DFT results

- gaseous WH2F2, name: difluorodihydridotungsten: binary-encounter-Bethe (BEB) theory on Hartree-Fock orbitals with an ωB97M-V threshold (remark: not checked against measurements; Hartree-Fock's electronic state may differ from DFT's; a ground state's spin is unsure) electron-impact TICS at 70 eV 6.86 Å², electron-impact TICS at 100 eV 7.02 Å², electron-impact TICS at 200 eV 6.06 Å², electron-impact TICS at 500 eV 3.83 Å², electron-impact TICS at 1000 eV 2.40 Å²
- gaseous C3F3, name: trifluoropropargyl radical: binary-encounter-Bethe (BEB) theory on Hartree-Fock orbitals with an ωB97M-V threshold (remark: not checked against measurements) electron-impact TICS at 70 eV 6.92 Å², electron-impact TICS at 100 eV 7.31 Å², electron-impact TICS at 200 eV 6.55 Å², electron-impact TICS at 500 eV 4.25 Å², electron-impact TICS at 1000 eV 2.69 Å²
- gaseous GeF(dmamp), name: (1-dimethylamino-2-methyl-2-propoxo)fluorogermanium: binary-encounter-Bethe (BEB) theory on Hartree-Fock orbitals with an ωB97M-V threshold (remark: not checked against measurements) electron-impact TICS at 70 eV 21.8 Å², electron-impact TICS at 100 eV 21.7 Å², electron-impact TICS at 200 eV 17.7 Å², electron-impact TICS at 500 eV 10.6 Å², electron-impact TICS at 1000 eV 6.51 Å²
- gaseous In(O)H, name: hydridooxoindium: binary-encounter-Bethe (BEB) theory on Hartree-Fock orbitals with an ωB97M-V threshold (remark: not checked against measurements) electron-impact TICS at 70 eV 6.73 Å², electron-impact TICS at 100 eV 6.68 Å², electron-impact TICS at 200 eV 5.60 Å², electron-impact TICS at 500 eV 3.50 Å², electron-impact TICS at 1000 eV 2.19 Å²
- gaseous CF2CFCF2, name: pentafluoroallyl radical: binary-encounter-Bethe (BEB) theory on Hartree-Fock orbitals with an ωB97M-V threshold (remark: not checked against measurements) electron-impact TICS at 70 eV 8.17 Å², electron-impact TICS at 100 eV 8.90 Å², electron-impact TICS at 200 eV 8.29 Å², electron-impact TICS at 500 eV 5.54 Å², electron-impact TICS at 1000 eV 3.55 Å²
- gaseous BFI, name: fluoroiodoboron: binary-encounter-Bethe (BEB) theory on Hartree-Fock orbitals with an ωB97M-V threshold (remark: not checked against measurements) electron-impact TICS at 70 eV 7.60 Å², electron-impact TICS at 100 eV 7.20 Å², electron-impact TICS at 200 eV 5.55 Å², electron-impact TICS at 500 eV 3.22 Å², electron-impact TICS at 1000 eV 1.95 Å²
- gaseous nPrCHO, name: butanal: binary-encounter-Bethe (BEB) theory on Hartree-Fock orbitals with an ωB97M-V threshold (remark: not checked against measurements) electron-impact TICS at 70 eV 11.1 Å², electron-impact TICS at 100 eV 11.0 Å², electron-impact TICS at 200 eV 8.96 Å², electron-impact TICS at 500 eV 5.35 Å², electron-impact TICS at 1000 eV 3.27 Å²
- gaseous SI, name: sulfur monoiodide: binary-encounter-Bethe (BEB) theory on Hartree-Fock orbitals with an ωB97M-V threshold (remark: not checked against measurements) electron-impact TICS at 70 eV 8.52 Å², electron-impact TICS at 100 eV 7.84 Å², electron-impact TICS at 200 eV 5.73 Å², electron-impact TICS at 500 eV 3.15 Å², electron-impact TICS at 1000 eV 1.86 Å²
- gaseous VI2, name: vanadium diiodide: binary-encounter-Bethe (BEB) theory on Hartree-Fock orbitals with an ωB97M-V threshold (remark: not checked against measurements; its ionization threshold is unsure; Hartree-Fock's electronic state may differ from DFT's) electron-impact TICS at 70 eV 14.7 Å², electron-impact TICS at 100 eV 13.4 Å², electron-impact TICS at 200 eV 9.86 Å², electron-impact TICS at 500 eV 5.51 Å², electron-impact TICS at 1000 eV 3.29 Å²
- gaseous SiCl3(OPh), name: trichloro(phenoxy)silane: binary-encounter-Bethe (BEB) theory on Hartree-Fock orbitals with an ωB97M-V threshold (remark: not checked against measurements) electron-impact TICS at 70 eV 23.9 Å², electron-impact TICS at 100 eV 23.4 Å², electron-impact TICS at 200 eV 18.6 Å², electron-impact TICS at 500 eV 10.9 Å², electron-impact TICS at 1000 eV 6.62 Å²
- gaseous HfCp2Cl2, name: dichlorobis(cyclopentadienyl)hafnium: binary-encounter-Bethe (BEB) theory on Hartree-Fock orbitals with an ωB97M-V threshold (remark: not checked against measurements; Hartree-Fock's electronic state may differ from DFT's) electron-impact TICS at 70 eV 30.6 Å², electron-impact TICS at 100 eV 29.7 Å², electron-impact TICS at 200 eV 23.4 Å², electron-impact TICS at 500 eV 13.7 Å², electron-impact TICS at 1000 eV 8.28 Å²
- gaseous B(SiMe3)Cl2, name: dichloro(trimethylsilyl)borane: binary-encounter-Bethe (BEB) theory on Hartree-Fock orbitals with an ωB97M-V threshold (remark: not checked against measurements) electron-impact TICS at 70 eV 19.5 Å², electron-impact TICS at 100 eV 18.8 Å², electron-impact TICS at 200 eV 14.6 Å², electron-impact TICS at 500 eV 8.37 Å², electron-impact TICS at 1000 eV 5.03 Å²
- gaseous BMe2(NHMe), name: dimethyl(methylamino)borane: binary-encounter-Bethe (BEB) theory on Hartree-Fock orbitals with an ωB97M-V threshold (remark: not checked against measurements) electron-impact TICS at 70 eV 12.8 Å², electron-impact TICS at 100 eV 12.5 Å², electron-impact TICS at 200 eV 9.93 Å², electron-impact TICS at 500 eV 5.81 Å², electron-impact TICS at 1000 eV 3.52 Å²
- gaseous GaMe2(dmp), name: (3-dimethylaminopropyl)dimethylgallium: binary-encounter-Bethe (BEB) theory on Hartree-Fock orbitals with an ωB97M-V threshold (remark: not checked against measurements) electron-impact TICS at 70 eV 24.1 Å², electron-impact TICS at 100 eV 23.6 Å², electron-impact TICS at 200 eV 18.9 Å², electron-impact TICS at 500 eV 11.3 Å², electron-impact TICS at 1000 eV 6.91 Å²
- gaseous PdI, name: palladium monoiodide: binary-encounter-Bethe (BEB) theory on Hartree-Fock orbitals with an ωB97M-V threshold (remark: not checked against measurements; its ionization threshold is unsure; Hartree-Fock's electronic state may differ from DFT's) electron-impact TICS at 70 eV 11.3 Å², electron-impact TICS at 100 eV 10.5 Å², electron-impact TICS at 200 eV 8.09 Å², electron-impact TICS at 500 eV 4.71 Å², electron-impact TICS at 1000 eV 2.85 Å²
- gaseous RhMeCl, name: chloro(methyl)rhodium: binary-encounter-Bethe (BEB) theory on Hartree-Fock orbitals with an ωB97M-V threshold (remark: not checked against measurements; Hartree-Fock's electronic state may differ from DFT's) electron-impact TICS at 70 eV 11.9 Å², electron-impact TICS at 100 eV 11.6 Å², electron-impact TICS at 200 eV 9.35 Å², electron-impact TICS at 500 eV 5.56 Å², electron-impact TICS at 1000 eV 3.38 Å²
- gaseous MoBr2(CO), name: dibromo(carbonyl)molybdenum: binary-encounter-Bethe (BEB) theory on Hartree-Fock orbitals with an ωB97M-V threshold (remark: not checked against measurements; Hartree-Fock's electronic state may differ from DFT's) electron-impact TICS at 70 eV 15.1 Å², electron-impact TICS at 100 eV 14.5 Å², electron-impact TICS at 200 eV 11.3 Å², electron-impact TICS at 500 eV 6.58 Å², electron-impact TICS at 1000 eV 3.98 Å²
- gaseous Zn(OH), name: hydroxozinc: binary-encounter-Bethe (BEB) theory on Hartree-Fock orbitals with an ωB97M-V threshold (remark: not checked against measurements) electron-impact TICS at 70 eV 4.80 Å², electron-impact TICS at 100 eV 4.85 Å², electron-impact TICS at 200 eV 4.25 Å², electron-impact TICS at 500 eV 2.85 Å², electron-impact TICS at 1000 eV 1.86 Å²
- gaseous MgCp(SH), name: (cyclopentadienyl)(sulfanyl)magnesium: binary-encounter-Bethe (BEB) theory on Hartree-Fock orbitals with an ωB97M-V threshold (remark: not checked against measurements) electron-impact TICS at 70 eV 17.2 Å², electron-impact TICS at 100 eV 16.4 Å², electron-impact TICS at 200 eV 12.5 Å², electron-impact TICS at 500 eV 7.16 Å², electron-impact TICS at 1000 eV 4.30 Å²
- gaseous Al(NCO)2, name: bis(isocyanato)aluminium: binary-encounter-Bethe (BEB) theory on Hartree-Fock orbitals with an ωB97M-V threshold (remark: not checked against measurements) electron-impact TICS at 70 eV 10.3 Å², electron-impact TICS at 100 eV 10.4 Å², electron-impact TICS at 200 eV 8.71 Å², electron-impact TICS at 500 eV 5.34 Å², electron-impact TICS at 1000 eV 3.30 Å²
- gaseous SiHBr2, name: dibromosilyl radical: binary-encounter-Bethe (BEB) theory on Hartree-Fock orbitals with an ωB97M-V threshold (remark: not checked against measurements) electron-impact TICS at 70 eV 11.3 Å², electron-impact TICS at 100 eV 10.5 Å², electron-impact TICS at 200 eV 7.76 Å², electron-impact TICS at 500 eV 4.31 Å², electron-impact TICS at 1000 eV 2.55 Å²
- gaseous AlH, name: aluminium monohydride: binary-encounter-Bethe (BEB) theory on Hartree-Fock orbitals with an ωB97M-V threshold (remark: not checked against measurements) electron-impact TICS at 70 eV 4.54 Å², electron-impact TICS at 100 eV 3.96 Å², electron-impact TICS at 200 eV 2.69 Å², electron-impact TICS at 500 eV 1.41 Å², electron-impact TICS at 1000 eV 0.815 Å²
- gaseous SnCl3(NEt2), name: trichloro(diethylamido)tin: binary-encounter-Bethe (BEB) theory on Hartree-Fock orbitals with an ωB97M-V threshold (remark: not checked against measurements) electron-impact TICS at 70 eV 24.2 Å², electron-impact TICS at 100 eV 23.5 Å², electron-impact TICS at 200 eV 18.5 Å², electron-impact TICS at 500 eV 10.7 Å², electron-impact TICS at 1000 eV 6.47 Å²
- gaseous MgCl(OiPr), name: chloro(isopropoxo)magnesium: binary-encounter-Bethe (BEB) theory on Hartree-Fock orbitals with an ωB97M-V threshold (remark: not checked against measurements) electron-impact TICS at 70 eV 15.5 Å², electron-impact TICS at 100 eV 15.0 Å², electron-impact TICS at 200 eV 11.8 Å², electron-impact TICS at 500 eV 6.91 Å², electron-impact TICS at 1000 eV 4.17 Å²